Crystal	Space group	System	Method	Cell volume per atom [A^3/atom]
Sn2Pb2GeSTe4	Imm2	-0.5% biaxial strain in the (001) plane	GGA-PBEsol	29.7
RbAg3I6	Cmmm, no. 65	at 6 GPa	GGA-PBEsol	29.4
YCo2Mg3	P6/mmm, no. 191	-	r²SCAN	19.3
HfZrTiS6	Cm, no. 8	-	rev-vdW-DF2	21.1